Calculated properties

Within LAK on r2SCAN geometries, an O atom (bonded to 3 Zn; to 1 In and 3 Zn without the defect; 2.10 Å from the defect) at interstitial H (charge +1; as a hydroxyl; nearest metals Zn at 2.4 Å, In at 2.7 Å, In at 2.9 Å, Zn at 2.9 Å and In at 2.9 Å) in amorphous InGaZnO4 (remark: such values missed their lab check; a learned potential made the glass; includes a lasting rearrangement of the glass) is found to have a nuclear quadrupole coupling constant C_Q of ¹⁷O of 2.31 MHz.
The reaction Si-O + HF → Si-F + H-O of one molecule with one Si-O bond in SiO<sub>2</sub> glass (at one 1.65 Å bond picked for a low product, with the attacked Si bonded to 4 O, and the leaving O to 2 Si at an angle of 157° to the bond, in the product) was studied in r2SCAN+rVV10 (remark: a learned potential made the glass), where its atoms-in-molecules (AIM) charge on the Si undergoing attack equals 3.28 e, its leaving O Bader charge equals -1.48 e, its q<sub>Bader</sub>(F of the molecule) equals -0.85 e and its net atomic charge of the transferred H from Bader analysis equals 0.67 e.
The reaction CH3* + H* → CH4(g) (recombinative desorption) at two neighbouring rebonded atoms at a step's foot (Si-CH3 and Si-H) on rebonded SB-stepped Si(001)-2×1 surface (otherwise bare) (surface cell area 4.73 nm²) was studied in HSE06-D3(BJ)//r2SCAN+rVV10 (remark: r2SCAN+rVV10 missed its lab check on barriers; a structure isn't fully relaxed; its electronic state is in doubt; the steps were kept buckled, though a level form with spins is lower in some methods), where its ΔE‡ equals 2.87 eV.
AlI<sub>4</sub>* → AlI<sub>3</sub>* + I* on the Al-terminated Al<sub>3</sub>Ta(110) surface was studied in RPBE//rev-vdW-DF2 (remark: a bond is so stretched that an adsorbate may be little more than its pieces), where its activation barrier relative to the adsorbed reactant equals 0.02 eV.
Within LC-ωPBE-D3(BJ)/SMD//B3LYP-D4 with no outer waters, the aqueous conversion of [Ni(C3H4N2)(OH)(H2O)4]⁺ (octahedral, triplet, ligand bound by 1 ring N, protonated at ring N) to [Ni(C3H4N2)(OH)(H2O)3]⁺ (square pyramidal, triplet, ligand bound by 1 ring N, protonated at ring N) (balanced by liquid water; ligand, in any protonation state: imidazole) (remark: not checked against measurements) is found to have a ΔG° at 25 °C of -2.3 kJ/mol.
Within ωB97X-D3(BJ), gaseous SCl2 (name: sulfur dichloride) is found to have a zero-point energy of 0.082 eV.
the gas-phase ion-pair formation e⁻ + Me2SO2 → CH3SO2⁻ + CH3⁺ + e⁻ (parent molecule: dimethyl sulfone) was studied in B2GP-PLYP-D3(BJ)//ωB97X-D3(BJ) (remark: not checked against measurements), where its thermochemical threshold at 0 K equals 10.30 eV.
Within PBEsol on HSE06 geometries, a C dangling bond (backed by three Si, a C adatom on the hollow site) (charge -1; 0.4 Å into the amorphous SiO2 from the interface at the Si face (0001) of 4H-SiC; nearest its centre are C at 0.0 Å, Si at 1.9 Å and Si at 1.9 Å) in a stack of atomistic model 4 of SiO<sub>2</sub> on the basal planes of 4H-SiC (remark: atoms' shifts narrowly missed their lab check; one small model of the interface) is found to have an initial-state contribution to the defect-induced O 1s binding-energy shift ΔE<sub>B</sub>, averaged over 2 atoms 3.6 Å from the defect center (algebraically lower of 2 distinct shifts at that distance) of -0.54 eV, a defect-induced ΔE<sub>B</sub>(O 1s) (initial state, one atom 3.6 Å from the defect center, higher of 2 distinct values there) of -0.47 eV, an initial-state O 1s binding energy shift due to the defect, for a single atom 3.7 Å from the defect centre of -0.48 eV, an initial-state Si 2p binding energy shift due to the defect, for a single atom 3.7 Å from the defect centre of -0.56 eV, an initial-state Si 2p binding energy shift due to the defect, for a single atom 3.8 Å from the defect centre of -0.53 eV and an initial-state C 1s binding energy shift due to the defect, for a single atom 3.8 Å from the defect centre of -0.61 eV.
Within HSE06 + Boltzmann transport with a constant mean free path, Pt5TlSi in P4/mmm (r2SCAN structure) (remark: the same calculation in r2SCAN missed its lab check) is found to have an apparent carrier concentration from the magnitude of the mean Hall coefficient at 295 K of 1.44 ×10²² cm⁻³ and a 295 K Hall mobility per nm of MFP of 2.93 cm²/Vs.
An O atom (bonded to 4 Zn; 3.60 Å from the defect) at an O vacancy holding two H (charge +2; as one H on metal and a hydroxyl; the missing O was bonded to 4 Zn; nearest metals Zn at 2.0 Å, Zn at 2.3 Å, Zn at 2.3 Å, Zn at 2.3 Å and Zn at 3.5 Å) in amorphous multicomponent oxide with In, Ga and Zn cations in a mole ratio of 1:1:4 was studied in LAK on r2SCAN geometries (remark: such values missed their lab check; a learned potential made the glass), where its nuclear quadrupole coupling constant C_Q of ¹⁷O equals -2.25 MHz.
Within r2SCAN+rVV10, free-standing TiO<sub>2</sub> in the rutile structure (P42/mnm, (100) slab, thickness = 6 cation layers) (2×2 slab model with a 54 Å² cross section, 3 HCl added to each of its two faces) (remark: not checked against measurements; sensitive to the arrangement of H) is found to have an effective coordination number in cation layer 1, counted from the surface with the higher vacuum level of 5.3, an effective coordination number in cation layer 2, counted from the surface with the higher vacuum level of 5.7, an effective coordination number in cation layer 3, counted from the surface with the higher vacuum level of 5.9, an effective coordination number in cation layer 4, counted from the surface with the higher vacuum level of 5.9, an effective coordination number in cation layer 5, counted from the surface with the higher vacuum level of 5.7 and an effective coordination number in cation layer 6, counted from the surface with the higher vacuum level of 5.3.
a Pca2_1 Hf<sub>0.5</sub>Zr<sub>0.5</sub>O<sub>2</sub> (100) slab in vacuum (8 cation layers) (polarization along c, alternating Hf and Zr planes, 2 O per 26 Å² cell on each surface replaced by 2 F each) was studied in HSE06 on r2SCAN+rVV10 geometries (remark: not checked against measurements), where its E<sub>surf</sub> (mean of both faces, relative to the crystal and free HF and H2O at 0 K) equals -1.09 J m⁻², its total energy referenced to the monoclinic (P21/c) bulk crystal and isolated HF and H<sub>2</sub>O at T = 0 K equals -151.2 meV per cation, its energy of the parent bulk crystal relative to the bulk monoclinic (P21/c) phase equals 66.5 meV per cation, its reaction energy relative to the bare film per O replaced by 2 F, consuming HF and releasing H<sub>2</sub>O (negative if favorable) equals -2.029 eV, its vacuum level step across the film (positive-polarization side minus negative-polarization side) equals -0.22 eV and its ΔIP vs. bare film (bulk VBM reference, mean of both surfaces) equals 1.63 eV.
Within r2SCAN+rVV10, the reaction Et* → CH2=CH2* + H* (ligand's decomposition on a metal; following C2H6 → Et* + H) on bare Mo(110) surface (surface cell area 1.12 nm²) is found to have a q<sub>Bader</sub> of the reacting H atom at the TS of -0.22 e.
Within rev-vdW-DF2, a pseudomorphic Cu overlayer on Zn(0001) (remark: the same calculation in r2SCAN+rVV10 missed its lab check on wetting) is found to have a ΔE per atom for adding monolayer 1 from unstrained bulk metal (< 0 for wetting) of 0.38 eV, a layer-resolved formation energy per atom, ML 2, relative to unstrained bulk metal of 0.01 eV, a layer-resolved formation energy per atom, ML 3, relative to unstrained bulk metal of 0.02 eV, an areal energy cost of depositing the first monolayer from the bulk metal (negative if favorable) of 1.01 J m⁻², an E<sub>b</sub>(1 ML) = (E<sub>slab</sub> + N E<sub>atom</sub> − E<sub>ML</sub>/slab)/N of 3.22 eV and a subsurface burial energy of the first monolayer, per atom (negative if burial is favored) of -0.40 eV.
ion-pair production in the gas phase (e + CoBr(CO) → CO⁺ + CoBr⁻ + e) was studied in ωB97M-V//ωB97X-D3(BJ) (remark: not checked against measurements; a ground state's spin is unsure), where its thermochemical threshold at 0 K equals 14.37 eV.
Within r2SCAN+rVV10//rev-vdW-DF2, the surface reaction C<sub>2</sub>H<sub>5</sub>* → C<sub>2</sub>H<sub>4</sub>* + H* on the Si-terminated IrSi(011) surface (axes b < a < c) (remark: not checked against measurements) is found to have an energy of reaction with all species adsorbed separately of 0.32 eV.
the dissociative (e,2e) reaction of gas-phase TaH<sub>4</sub> leading to neutral TaH<sub>3</sub> and the H⁺ ion was studied in ωB97M-V//ωB97X-D3(BJ) (remark: not checked against measurements), where its thermochemical threshold at 0 K equals 16.50 eV.
The reaction HfCl4 → HfCl3* + Cl* at a full inhibitor layer of trimethoxy(propyl)silane (bound by Si(nPr)(OMe)3 → SiC5H13O2* + CH3O*; 1.3 per nm²) on bare (001) face of TiSi<sub>2</sub> in the C54 structure (Strukturbericht notation) (cell footprint 1.57 nm², gas pressure set to 10 Pa) was studied in transition-state theory on rev-vdW-DF2//r2SCAN+rVV10 (remark: not checked against measurements; from a constrained structure, not a true saddle; the inhibitors move aside, over an unknown barrier; the slab has a lower form; with estimated vibrations), where its log10 of the site-normalized net reaction rate in s⁻¹ at 150 °C, with competing channels neglected equals 4.2, its log10 of the site-normalized net reaction rate in s⁻¹ at 250 °C, with competing channels neglected equals 4.1 and its log10 of the site-normalized net reaction rate in s⁻¹ at 350 °C, with competing channels neglected equals 4.1.
Within PBE0-D3(BJ)/SMD//B3LYP-D4 with no outer waters and a literature proton hydration energy, the aqueous half-reaction [Fe(C2H9N2)(OH)(H2O)4]³⁺ + e⁻ ⇌ [Fe(C2H8N2)(H2O)4]²⁺ + H2O (ligand, in any protonation state: ethylenediamine) (remark: the same calculation in ωB97M-V/SMD missed its lab check; the method's mean absolute error on like measurements is 0.38 V) is found to have a standard reduction potential vs. SHE of 1.11 V.
an isolated pair of neutral Al and La atoms (lowest electronic state found, relative to the separate atoms) was studied in scalar-relativistic LDA (remark: not checked against measurements), where its two-body interaction energy at 1.2 Å separation equals 65.83 eV, its two-body interaction energy at 1.3 Å separation equals 44.88 eV, its two-body interaction energy at 1.4 Å separation equals 29.89 eV, its two-body interaction energy at 1.5 Å separation equals 19.53 eV, its two-body interaction energy at 1.6 Å separation equals 12.48 eV and its two-body interaction energy at 1.8 Å separation equals 4.453 eV.
gaseous PtO(OH) (name: hydroxooxoplatinum) was studied in B2GP-PLYP-D3(BJ)//ωB97X-D3(BJ) (remark: not checked against measurements; spin-contaminated), where its vertical ionization potential equals 10.72 eV, its E(neutral) − E(anion) with both at the neutral equilibrium geometry equals 2.52 eV and its electron affinity (adiabatic) equals 2.98 eV.
Within r2SCAN meta-GGA, Si on the Hf site complexed with an O self-interstitial (Si<sub>Hf</sub>–O<sub>i</sub>) in o-HfO<sub>2</sub> in Pca2<sub>1</sub>, orthorhombic (minimum-energy configuration at every charge state) (remark: not checked against measurements) is found to have a lowest eigenvalue of the elastic dipole tensor in charge state 0 (positive for lattice expansion) of -1.4 eV, a median of the three elastic dipole tensor eigenvalues for the defect with charge 0 (positive when the crystal tends to expand) of 6.2 eV and a maximum eigenvalue of the elastic dipole tensor P<sub>ij</sub> for q = 0 (positive = expansive) of 15.2 eV.
dissociative electron ionisation of an isolated NiCl(NH<sub>2</sub>) molecule into Ni(NH<sub>2</sub>)⁺, atomic chlorine and 2 outgoing electrons was studied in B2GP-PLYP-D3(BJ)//ωB97X-D3(BJ) (remark: not checked against measurements), where its thermochemical threshold at 0 K equals 11.30 eV.
Within rev-vdW-DF2, CNC(CH3)NC/Co(0001) is found to have a shortest C-Co distance (adsorbate C, surface Co) of 1.88 angstrom, a r<sub>max</sub>(C–N), adsorbate-internal bonds of 1.35 angstrom, a C-C bond length of the adsorbed species of 1.49 angstrom and a r<sub>max</sub>(C–H), adsorbate-internal bonds of 1.10 angstrom.
The reaction Zr-O + H2O → Zr-OH + H-O of one molecule with one Zr-O bond in ZrO<sub>2</sub> glass (for one representative 2.02 Å Zr–O bond, attacked Zr coordinated by 7 O, leaving O by 3 Zr, at 107° and 145° to the breaking bond) was studied in PBE0-D3(BJ) on r2SCAN+rVV10 geometries (remark: not checked against measurements; a learned potential made the glass; other bonds change too; the search is unsure in glasses with a metal), where its relative energy ΔE of the reactant complex (free gas + empty glass = 0) equals 0.48 eV.
F adatom layer on NiAl(110) terminated by both Al and Ni atoms (0.94 nm² surface supercell) was studied in RPBE//rev-vdW-DF2 (remark: not checked against measurements; the surface itself rearranges; at best metastable in rev-vdW-DF2; may be far too high, as forms that rebuild the surface were set aside), where its adlayer formation energy per adsorbate at 16.0/nm², with gas-phase F<sub>2</sub> as the reference state equals -3.42 eV.
C on Sn's site in rutile SnO2 in P42/mnm (neutral, C relaxed off the site, like an interstitial beside a vacancy, 1e20 defects/cm³) was studied in HSE06 (partly with r2SCAN force constants) + T-matrix and Boltzmann transport (remark: the same calculation in r2SCAN missed its lab check), where its ⟨τ<sub>ph</sub>-def⁻¹⟩ at 1.5 THz (mass difference only) equals 0.55 ns⁻¹, its ⟨τ<sub>ph</sub>-def⁻¹⟩ at 2 THz (mass difference only) equals 1.7 ns⁻¹, its ⟨τ<sub>ph</sub>-def⁻¹⟩ at 3 THz (mass difference only) equals 8.9 ns⁻¹, its ⟨τ<sub>ph</sub>-def⁻¹⟩ at 4 THz (mass difference only) equals 29 ns⁻¹, its ⟨τ<sub>ph</sub>-def⁻¹⟩ at 6 THz (mass difference only) equals 63 ns⁻¹ and its ⟨τ<sub>ph</sub>-def⁻¹⟩ at 8 THz (mass difference only) equals 33 ns⁻¹.
the (111) ISF in fcc Ag<sub>0.75</sub>Mg<sub>0.25</sub> solid solution with random site occupancy (no solute enrichment or depletion) was studied in RPBE on r2SCAN geometries (remark: the same calculation in r2SCAN missed its lab check), where its excess energy of the fault per unit area equals 4.9 mJ/m².
cyclo[C(CH<sub>2</sub>CH<sub>3</sub>)(SiCl)CHCHCHCH]* on Ni/Si-terminated NiSi(111) was studied in r2SCAN+rVV10//rev-vdW-DF2 (remark: the same calculation in rev-vdW-DF2 missed its lab check; the surface itself rearranges; some starts fell apart, so it may be short-lived), where its reaction energy of formation from gaseous CH<sub>4</sub>, SiH<sub>4</sub>, HCl and H<sub>2</sub> equals 4.85 eV.
the AlN(10-10) surface carrying 13.0 adsorbed chlorine atoms per nm², with no adsorbates beforehand (surface unit cell of 0.93 nm²) was studied in r2SCAN+rVV10 (remark: a rebuilt layer, which a real surface needn't reach; from a provisional projection), where its avg. ICOHP(Al–N) before modification (intact back bonds, lifted surface Al bound to 3 added Cl) equals -7.38 eV and its average ICOHP of the intact Al–N back bonds after modification for a lifted surface Al atom bonded to 3 added Cl equals -6.04 eV.
The initial uptake of MoOF4 with no inhibitor on amorphous WO3 with 4.1 OH per nm² (a model of tungsten's native oxide) versus amorphous SiO2 with 4.1 OH per nm² (precursor at 10 Pa) was studied in transition-state theory on HSE06-D3(BJ)//r2SCAN+rVV10 (no better than guessing on published processes) (remark: r2SCAN+rVV10 missed its lab check on sticking probabilities; first steps on ideal surfaces, not a film's selectivity; one patch of a glass that a learned potential made; the slab has a lower form; this approach missed its lab check on selectivity; uptake on oxidised W may be too high), where its orders of magnitude in uptake-rate ratio, oxidized W over SiO<sub>2</sub>, at 250 °C equals -0.1, its orders of magnitude in uptake-rate ratio, oxidized W over SiO<sub>2</sub>, at 400 °C equals 0.2 and its orders of magnitude in uptake-rate ratio, oxidized W over SiO<sub>2</sub>, at 550 °C equals 0.4.
Within LAK with a full core hole on r2SCAN geometries, an O atom (neighbours Ga at 1.83 Å (which has 4 O), Zn at 1.94 Å (4 O), In at 2.18 Å (5 O)) in amorphous In-Ga-Zn oxide (In:Ga:Zn = 1:3:6) (defect-free, quenched sample 3, 1 eV broadening, energy scale calibrated to ZnO's measured peak) (remark: not checked against measurements; a learned potential made the glass) is found to have an O K-edge XAS peak cross-section (1st of 3 peaks) of 0.98 Mb, a σ<sub>peak</sub> (O K-edge, 2nd of 3 peaks) of 0.94 Mb and an absolute height of the 3rd of 3 oxygen K-edge absorption peaks of 0.31 Mb.